DFT results

r2SCAN-L run on tetragonal rutile vanadium dioxide, lanthanum-for-vanadium substitution (La_V), 1 in 8 finished: density of states within about 0.4 eV of the Fermi level = 0.258 states/eV per atom, spin polarisation near the Fermi level = 89.09 %, net spin moment of the cell = 6 μB, largest spin moment on one atom = 1.707 μB
HSE06 run on HfMo2N3 (space group P6322) (remark: doubtful: it includes the strain energy of another functional's geometry) finished: formation energy = -0.74 eV/atom